Simulation summary

* PbClBr (#156): r2SCAN+rVV10 highest Gamma-point phonon wavenumber of the calculated cell 165.5 cm⁻¹
* BaAl2Te4 (I422): PET-OMAD-S (machine-learned potential) (remark: without LO-TO splitting) highest Γ-point phonon frequency 338 cm⁻¹